Hf6W3Pd2Au (Cmmm, #65) by DFT-PBEsol -> formation energy -0.33 eV/atom
Sr3CaRh6Zn2 (R3m, #160) by PET-OMat-S (machine-learned potential) -> formation energy -0.35 eV/atom
IrRhAl2 (Fm-3m, #225) by MS1 -> formation energy -1.12 eV/atom
CaAu5 (F-43m, #216) by PET-MAD-S 1.6 (machine-learned potential) -> formation energy -0.44 eV/atom
Ti4N (Cmmm) by DFT-r2SCAN -> formation energy -0.86 eV/atom
Y2ZnGa (P4/mmm) by DFT-HSE06 (remark: doubtful: it includes the strain energy of another functional's geometry) -> formation energy -0.55 eV/atom
InGa2Al2P5 (Imm2) by DFT-r2SCAN -> formation energy -0.57 eV/atom
Bi4S4I3Cl (P3m1) by SOGGA (remark: doubtful: it includes the strain energy of another functional's geometry) -> formation energy -0.54 eV/atom